compound, space group, case, method, "near-Fermi-level density of states (DOS, window half-width ≈ 0.2 eV) [states/eV per atom]"
tetragonal W2Co, "I4/mcm, No. 140", -, r2SCAN-L, 0.854
orthorhombic WMoGeSi3, "Cmcm, No. 63", "(0 1 0)-oriented surface, slab thickness = 4.0 Å", r2SCAN+D3(BJ)+SOC, 0.879